Calculated properties

RhAl [Pm-3m, no. 221] (under [100] uniaxial tensile stress) was studied in r2SCAN meta-GGA, where its minimum acoustic wave modulus ρv_min² (20% strain in tension) equals 47.7 GPa and its minimum acoustic wave modulus ρv_min² (25% strain in tension) equals 40.1 GPa.

H in place of one Al atom 5.4 Å below the Al-terminated Al3Ti(110) surface (H sits at the side of the vacancy, whose formation is included) was studied in RPBE on rescaled rev-vdW-DF2 geometries (remark: the same calculation in rev-vdW-DF2 missed its lab check on pure metals), where its ΔE_sub for H replacing Al, gas-phase ½ H2 and solid Al references equals 2.22 eV.

An O atom (bonded to 3 Ga at 1.83 to 2.25 Å) in amorphous In-Ga oxide (In:Ga = 1:2) (defect-free, quenched sample 3) was studied in r2SCAN meta-GGA (remark: such values missed their lab check; a learned potential made the glass), where its NQCC C_Q for ¹⁷O equals 5.04 MHz and its electric field gradient asymmetry parameter equals 0.24.

Cleavage through a sheet of As on Ru sites in the (0001) plane of Ru [P63/mmc] (3.95 As per nm² or 1 per 4 primitive cells of the plane, neutral cell, cut between atomic planes 2.13 Å apart) was studied in RPBE on rescaled r²SCAN geometries (remark: not checked against measurements; may be of another magnetic state), where its Griffith work of fracture after relaxation (both fracture surfaces together) equals 3.70 J/m^2.